{"compound": "rutile SnO2", "space_group": "P42/mnm", "system": "Au on Sn's site, charge 0, spin 1/2, about C2h symmetry, nucleus: Sn with 6 O at 2.05 to 2.09 Å, 3.71 Å from the atom with the most spin, mean of 4 alike", "method": "r2SCAN on HSE06 geometries", "remark": "the isotropic part lacks core polarization", "isotropic ¹¹⁹Sn hyperfine coupling a [MHz]": -18.4, "axial ¹¹⁹Sn hyperfine coupling b (A∥ = a + 2b) [MHz]": -1.20}